{"compound": "tungsten–mercury neutral-atom pair in isolation", "system": "state: lowest found, energy reference: free atoms", "method": "scalar-relativistic CCSD(T)", "remark": "not checked against measurements", "interaction potential at an internuclear distance of 0.9 Å [eV]": 533.5, "interaction potential at an internuclear distance of 1 Å [eV]": 328.4, "interaction potential at an internuclear distance of 1.1 Å [eV]": 207.1}
{"compound": "hydroxylated alpha-Al2O3 (0001) carrying 15.3 × 10¹⁴ bridging OH/cm²", "system": "band of the bend of OH bonded to two Al and Hf (the higher in wavenumber of 2 such; 2 modes per cell) at the reacting site before the step O-HfCl3* + H2O → O-HfCl2(OH)* + HCl (earlier: HfCl4 binds at O-H and loses Cl as HCl), cell area 1.4 nm²", "method": "r²SCAN+rVV10", "remark": "not checked against measurements", "infrared intensity per cell for polarization perpendicular to the surface [km/mol]": 85}
{"compound": "amorphous InGaZnO4 (a-InGaZnO4)", "system": "Ga atom (bonded to 4 O; 3.11 Å from the defect) at an O vacancy holding two H (charge +2; as one H on metal and a hydroxyl; the missing O was bonded to 3 In and 1 Zn; nearest metals Zn at 1.7 Å, In at 2.2 Å, In at 2.3 Å, In at 2.5 Å and Zn at 3.0 Å)", "method": "LAK on r²SCAN geometries", "remark": "such values missed their lab check; a learned potential made the glass", "C_Q(⁷¹Ga) [MHz]": -18.6}
{"compound": "a-SiO2 (4.1 OH/nm²)", "system": "reaction C6H4N3* + H2O → benzotriazole + OH* at a full inhibitor layer of benzotriazole (bound by benzotriazole + OH* → C6H4N3* + H2O; 2.1 per nm²), 1.45 nm² supercell, gas pressure 10 Pa", "method": "transition-state theory on rev-vdW-DF2//r²SCAN+rVV10", "remark": "r2SCAN+rVV10 missed its lab check on layers' densities and losses; a higher saddle may lie on the way; one patch of a glass that a learned potential made; the slab has a lower form", "log10 of the site-normalised net rate (s⁻¹) at 150 °C, parallel reactions not considered": 0.4, "log10 of the site-normalised net rate (s⁻¹) at 250 °C, parallel reactions not considered": 0.4, "log10 of the site-normalised net rate (s⁻¹) at 350 °C, parallel reactions not considered": 0.4, "log10 of the site-normalised net rate (s⁻¹) at 450 °C, parallel reactions not considered": 0.5}
{"compound": "ordered In0.125Al0.875N", "space_group": "Cm", "system": "substitutional Cd impurity at the In site, ordered phase of the alloy", "method": "r2SCAN meta-GGA", "d_min(Cd–N), q = 0 [Å]": 2.12, "Cd displacement from the ideal lattice site, charge state 0 [Å]": 0.04, "d_min(Cd–N), q = -1 [Å]": 2.16, "Cd displacement from the ideal lattice site, charge state -1 [Å]": 0.03}
{"compound": "gaseous Mn(allyl)2", "method": "r²SCAN-D4//PBE0-D3(BJ)", "remark": "a ground state's spin is unsure", "energy of the sextet relative to the quartet [kJ/mol]": 27.6}
{"compound": "gas-phase dissociative electron attachment e⁻ + FeCpMe(CO) → FeMe(CO) + Cp⁻", "method": "B2GP-PLYP-D3(BJ)//ωB97X-D3(BJ)", "remark": "not checked against measurements; spin-contaminated", "0 K thermochemical threshold energy [eV]": 1.12}
{"compound": "the gas-phase dissociative ionization e⁻ + SbCl2(SH) → SbCl2⁺ + SH + 2 e⁻", "method": "B2GP-PLYP-D3(BJ)//ωB97X-D3(BJ)", "remark": "not checked against measurements", "0 K thermochemical threshold energy [eV]": 10.84}
{"compound": "the gas-phase ion-pair formation e⁻ + VO(OiPr)3 → V(OiPr)3⁺ + O⁻ + e⁻", "method": "r²SCAN-D4//ωB97X-D3(BJ)", "remark": "not checked against measurements", "0 K thermochemical threshold energy [eV]": 11.21}
{"compound": "amorphous 4:2:3 indium-gallium-zinc oxide", "system": "O atom (neighbours Ga at 1.93 Å (which has 5 O), Zn at 1.98 Å (4 O), In at 2.20 Å (6 O), In at 2.26 Å (5 O); 2.48 Å from the defect) at an O vacancy holding one H (charge +1; as H on metal; the missing O was bonded to 3 In and 1 Zn; nearest metals In at 2.1 Å, In at 2.3 Å, Zn at 2.3 Å, In at 2.4 Å and Zn at 3.2 Å)", "method": "LAK ΔSCF on r²SCAN geometries", "remark": "not checked against measurements; a learned potential made the glass; without the cell's charged background, about 0.2 eV higher per unit of positive charge", "O 1s BE shift vs. mean O BE of the defect-free film [eV]": -0.05}
{"compound": "hydroxylated (001) surface of anatase TiO2, carrying 4.7 terminal OH per nm², with 1.6 HCl per nm² adsorbed", "system": "reaction HCl(g) → HCl(surface, split or whole), 1.28 nm² surface cell", "method": "r²SCAN+rVV10", "remark": "not checked against measurements", "ΔEr averaged over coverage from 0 to this value [eV]": -1.11, "mean energy of reaction for raising the coverage from 0.8 per nm² to this value [eV]": -1.17}
{"compound": "reaction ScCl* → Sc* + Cl* on Al/Sc-terminated Al3Sc(111) precovered with 12.1 N per nm²", "system": "surface cell area 1.16 nm²", "method": "harmonic transition-state theory on rev-vdW-DF2", "remark": "this method missed its lab check on clean surfaces' barriers; the surface itself rearranges; the layer rearranges into a higher form than its reference, and a lower one may exist; the layer rearranges into a lower form than its reference; the layer has a lower arrangement that the search missed; the barrier may be too high, as the path starts above the reactants' lowest state; may include a further rebuilding of the surface", "common logarithm of the rate constant of the back reaction in s⁻¹ per site, at 300 °C and unit coverages": 5.6}
{"compound": "amorphous gallium zinc oxide with an atomic Ga:Zn ratio of 1:2", "system": "Zn atom (bonded to 4 O; 3.97 Å from the defect) at interstitial H (charge -1; as H on metal; nearest metals Zn at 1.7 Å, Zn at 1.7 Å, Zn at 2.8 Å, Ga at 2.8 Å and Zn at 3.1 Å)", "method": "r2SCAN meta-GGA", "remark": "not checked against measurements; a learned potential made the glass; usually not the lowest form at this charge; without the cell's charged background, about 0.2 eV higher per unit of positive charge; with the core hole its sign may differ", "Zn 1s XPS binding energy shift (initial-state approximation) referenced to the mean of all Zn sites in the defect-free film [eV]": 0.01, "Zn 1s BE shift (initial state only, same atom, defective minus pristine) [eV]": -0.20}
{"compound": "gas-phase reaction InCl3 + HF → InFCl2 + HCl", "method": "r²SCAN-D4//ωB97M-V", "remark": "not checked against measurements; the saddle lies below the separated products; the barrier from the reactants' complex may be much higher", "enthalpy of activation at 298 K (one step, relative to separated reactants) [kJ mol⁻¹]": -9.0}
{"compound": "the gas-phase reaction TiCl3(OiPr) → TiHCl3 + Me2CO", "method": "transition-state theory on ωB97M-V//PBE0-D3(BJ)", "remark": "not checked against measurements; the saddle lies below the separated products; a structure keeps a stray imaginary mode", "log10 of the high-pressure-limit rate constant in s⁻¹ at 200 °C": -8.5, "log10 of the high-pressure-limit rate constant in s⁻¹ at 300 °C": -4.6, "log10 of the high-pressure-limit rate constant in s⁻¹ at 400 °C": -1.9}
{"compound": "CTa", "space_group": "Fm-3m", "system": "substitutional Zn impurity at the Ta site, chemical potentials bounded by the elemental phases or spontaneous vacancy formation, competing compounds not considered", "method": "r2SCAN meta-GGA", "remark": "not checked against measurements", "defect formation energy of dissolved Zn, Ta-rich chemical potentials, bulk Zn reference [eV]": 2.58, "defect formation energy of dissolved Zn, C-rich chemical potentials, bulk Zn reference [eV]": 1.95}
{"compound": "β-Si3N4(0001) surface with 6.0 NH2/nm² and 6.0 NH/nm²", "system": "reaction N-H* + N-SiH2Cl* → (N)2SiH2* + HCl (later ligand exchange; following N-H* + SiH2Cl2 → N-SiH2Cl* + HCl; the grafted Si is bonded to one NH of the surface), 1.50 nm² surface cell", "method": "ωB97M-V//r²SCAN+rVV10", "remark": "r2SCAN+rVV10 missed its lab check on barriers; may be largely strain; other bonds change too", "activation energy of the reverse reaction starting from the adsorbed products [eV]": 0.84, "Ea,overall incl. desorption (largest energy increase from any state to a later one) [eV]": 1.86}
{"compound": "gaseous WO2(OtBu)", "system": "name: (tert-butoxo)dioxotungsten", "method": "ωB97M-V//ωB97X-D3(BJ)", "remark": "not checked against measurements", "adiabatic IE [eV]": 8.56}
{"compound": "amorphous 3:1:1 indium-gallium-zinc oxide", "system": "In atom (bonded to 5 O; 3.35 Å from the defect) at interstitial H (charge +1; as a hydroxyl; nearest metals In at 2.6 Å, In at 2.7 Å, Zn at 2.9 Å, In at 2.9 Å and In at 3.1 Å)", "method": "LAK on r²SCAN geometries", "remark": "such values missed their lab check, which had only other elements; a learned potential made the glass", "QCC C_Q for In-115 [MHz]": -311}
{"compound": "amorphous 5:1:3 indium-gallium-zinc oxide", "system": "O atom (bonded to 1 In and 2 Ga; 2.90 Å from the defect) at an O vacancy holding one H (charge +1; as H on metal; the missing O was bonded to 2 In, 1 Ga and 1 Zn; nearest metals Ga at 2.0 Å, In at 2.3 Å, In at 2.5 Å, Zn at 2.5 Å and In at 3.4 Å)", "method": "r2SCAN meta-GGA", "remark": "such values missed their lab check; a learned potential made the glass", "¹⁷O C_Q [MHz]": 5.50, "quadrupolar asymmetry parameter ηQ": 0.57}
{"compound": "Ru(0001) with one hcp-bound O atom per four top-layer Ru atoms (2×2 periodicity)", "system": "Cl atom (in Cl3Ti; bonded to Ti) of reacted TiCl4 (split into Cl3Ti (on O and Ru) and Cl (on Ru)), adsorbate coverage of 0.99 per nm²", "method": "RPBE ΔSCF on r²SCAN+rVV10 geometries", "remark": "its lab check passed, but had no case like this; other products may be lower", "Cl 2p3/2 core-level binding energy (CLBE, Fermi-level reference, aligned to one measured peak) [eV]": 198.14}
{"compound": "the gas-phase ligand exchange SiBr4 + BH3 → SiHBr3 + BH2Br", "method": "transition-state theory with Eckart tunneling on PBE0-D3(BJ)//ωB97X-D3(BJ)", "remark": "not checked against measurements", "log₁₀[k∞(100 °C)/(cm³ molec⁻¹ s⁻¹)]": -18.4, "log₁₀[k∞(200 °C)/(cm³ molec⁻¹ s⁻¹)]": -17.2, "log₁₀[k∞(300 °C)/(cm³ molec⁻¹ s⁻¹)]": -16.4, "log₁₀[k∞(400 °C)/(cm³ molec⁻¹ s⁻¹)]": -15.8}
{"compound": "gas-phase ion-pair formation e⁻ + Te(NMe2) → Te⁻ + NMe2⁺ + e⁻", "method": "CCSD(T)//ωB97X-D3(BJ)", "remark": "not checked against measurements; a ground state's spin is unsure; the ion is taken intact, though it has a lower isomer", "0 K thermochemical threshold energy [eV]": 8.92}
{"compound": "bare TiN(100) slab", "system": "trimethylgallium adsorbed, 1.16 nm² supercell", "method": "transition-state theory on r²SCAN+rVV10", "remark": "not checked against measurements", "Arrhenius Ea for molecular desorption at 250 °C [eV]": 1.47, "log10 of the pre-exponential for desorption of the adsorbed molecule without reaction, in s⁻¹, at 250 °C": 18.9, "log10(k_des/s⁻¹) for molecular desorption at 150 °C": 1.3, "log10(k_des/s⁻¹) for molecular desorption at 250 °C": 4.7, "log10(k_des/s⁻¹) for molecular desorption at 350 °C": 7.0, "log10(k_des/s⁻¹) for molecular desorption at 450 °C": 8.6}